{"compound": "Cr2Ir3Ru3", "space_group": "No. 69", "method": "WC", "density of states within about 0.4 eV of the Fermi level [states/eV per atom]": 1.009, "spin polarisation near the Fermi level [%]": 20.03, "largest spin moment on one atom [μB]": 1.240}
{"compound": "Pt2AuAl", "space_group": "P4/mmm", "method": "HSE06", "energy of formation [eV per atom]": -0.68}
{"compound": "ordered In0.6Al0.4As0.6Sb0.4", "space_group": "No. 160", "system": "(10-10) plane strained biaxially by +3%, remaining dimensions unchanged", "method": "PBEsol", "energy relative to the unstrained cell [meV/atom]": 18.92, "mean in-plane stress, positive in tension [GPa]": 3.353}
{"compound": "S5TeTi3", "space_group": "No. 8", "method": "rVV10", "volume [Å³ per atom]": 21.2}
{"compound": "Hf2IrMn", "space_group": "No. 225", "method": "PBEsol", "remark": "doubtful", "mean Fermi velocity [10⁵ m/s]": 3.444}
{"compound": "PbSn3SeS3", "space_group": "Amm2", "method": "r²SCAN", "energy of formation [eV per atom]": -0.48}
{"compound": "BaPbSe2", "space_group": "No. 123", "method": "PBEsol", "remark": "doubtful", "mean electronic relative permittivity": 11.82, "long-wavelength refractive index (mean over directions)": 3.438}
{"compound": "Nb4Zr", "space_group": "No. 166", "method": "PET-OMAD-S (machine-learned potential)", "volume [Å³ per atom]": 18.2}
{"compound": "Ag2BaRh", "space_group": "No. 160", "method": "r²SCAN", "resistivity times mean free path, ρλ (in the basal plane) [10⁻¹⁶ Ω m²]": 13.02, "resistivity times mean free path, ρλ (along c) [10⁻¹⁶ Ω m²]": 60.07}
{"compound": "BaWF6", "space_group": "Fm-3m", "system": "-2% uniaxial strain along [001]", "method": "r²SCAN", "volume [Å³ per atom]": 23.2}
{"compound": "Al2HfO6Zn", "space_group": "No. 146", "method": "HLE17", "hole mass (harmonic mean over directions) [m_e]": 2.450}
{"compound": "Pt2AgAu", "space_group": "P2/m", "system": "+2% biaxial strain in the (001) plane", "method": "EAM (force field)", "energy relative to the unstrained cell [meV/atom]": 9.290, "mean in-plane stress, positive in tension [GPa]": 4.508}
{"compound": "CdZnTe2", "space_group": "Pmm2", "system": "+2% biaxial strain in the (001) plane", "method": "r²SCAN", "energy relative to the unstrained cell [meV/atom]": 3.915, "mean in-plane stress, positive in tension [GPa]": 0.966}
{"compound": "S2Se2Te3Zn7", "space_group": "No. 160", "method": "PBEsol", "volume [Å³ per atom]": 23.8}
{"compound": "AgTaSe3", "space_group": "Cmcm", "method": "BLYP", "remark": "doubtful: it includes the strain energy of another functional's geometry", "energy of formation [eV per atom]": -0.43}
{"compound": "BaO9Sr2W2", "space_group": "No. 160", "method": "SOGGA11", "remark": "doubtful: it includes the strain energy of another functional's geometry", "energy of mixing from Ba3W2O9 and Sr3W2O9 in the R-3m structure [meV/atom]": -3.303}
{"compound": "AuPdSnZr", "space_group": "No. 216", "method": "PBEsol", "remark": "without LO-TO splitting", "top optical phonon [cm⁻¹]": 142}
{"compound": "Al2AsGaN2", "space_group": "No. 8", "method": "LDA", "density of states within about 0.2 eV of the Fermi level [states/eV per atom]": 0.060}
{"compound": "3R-MoSe2", "space_group": "R3m", "system": "+1.5% uniaxial strain along [11-20]", "method": "PBEsol on HSE06 bands+SOC", "electron mobility at 300 K (mean over directions) [cm²/(V s)]": 90.66, "electron mobility at 300 K (along the stress) [cm²/(V s)]": 115.7, "electron mobility at 300 K (across the stress, on average) [cm²/(V s)]": 78.16, "hole mobility at 300 K (mean over directions) [cm²/(V s)]": 201.4, "hole mobility at 300 K (along the stress) [cm²/(V s)]": 267.1, "expt.": "MoSe2 (P63/mmc): electron mobility = 15 cm²/(V s) (298 K, n-type)"}
{"compound": "Au3Bi2Sn", "space_group": "No. 139", "method": "SevenNet-0 (machine-learned potential)", "remark": "without LO-TO splitting", "top optical phonon [cm⁻¹]": 106}
{"compound": "AlB4N5", "space_group": "No. 82", "system": "under 8 GPa", "method": "BEEF-vdW", "calculated band gap [eV]": 4.29}
{"compound": "Ba2Ga3Si", "space_group": "No. 191", "system": "(11-20) biaxial strain, ε = -1%", "method": "PBEsol", "lowest optical phonon at the zone centre (negative if imaginary) [cm⁻¹]": 62.47}
{"compound": "MgPd3Sc2", "space_group": "No. 123", "system": "under 5 GPa", "method": "MACE-MPA-0 (machine-learned potential)", "lowest optical phonon at the zone centre (negative if imaginary) [cm⁻¹]": 85.08}
{"compound": "Li4CdN2", "space_group": "R-3m", "method": "HSE06", "calculated smallest direct gap [eV]": 2.499}
{"compound": "C2KPtRb", "space_group": "No. 156", "method": "evGW0@r2SCAN", "calculated smallest direct gap [eV]": 1.721}
{"compound": "In3Te4", "space_group": "R-3m", "system": "-0.5% biaxial strain in the (0001) plane", "method": "rVV10", "lattice constant a [Å]": 4.363, "lattice constant c [Å]": 41.10, "density [g/cm³]": 6.283, "mean distance to the nearest neighbour [Å]": 3.002, "shortest distance from Te to its first shell of neighbours [Å]": 2.933, "longest distance from Te to its first shell of neighbours [Å]": 3.277, "expt.": "unstrained In3Te4 (hR7, R-3m): a = 4.27, c = 40.9 Å"}
{"compound": "Ge3O4", "space_group": "P21/c", "system": "-0.75% uniaxial strain along [001]", "method": "r2SCAN+rVV10", "lattice constant a [Å]": 7.519, "lattice constant b [Å]": 4.509, "lattice constant c [Å]": 5.268, "density [g/cm³]": 5.257, "mean distance to the nearest neighbour [Å]": 1.883, "shortest distance from Ge to its first shell of neighbours [Å]": 1.877}
{"compound": "anosovite-type N5Ta3", "system": "(010) biaxial strain, ε = +2.25%", "method": "HISS+SOC", "calculated band gap [eV]": 2.56}
{"compound": "Cu5In", "space_group": "No. 189", "method": "HISS", "calculated band gap [eV]": 0.00}
{"compound": "ordered In0.8Ga0.2P0.2Sb0.8", "space_group": "No. 160", "method": "PBEsol", "lattice constant a [Å]": 4.471, "lattice constant c [Å]": 54.90, "density [g/cm³]": 5.487, "mean distance to the nearest neighbour [Å]": 2.707}
{"compound": "BCuOSe", "space_group": "No. 9", "method": "PBEsol+U", "volume [Å³ per atom]": 13.0}
{"compound": "NiRu2Y3", "space_group": "No. 123", "system": "(110) biaxial strain, ε = +1%", "method": "HSE06", "lowest optical phonon at the zone centre (negative if imaginary) [cm⁻¹]": 61.91}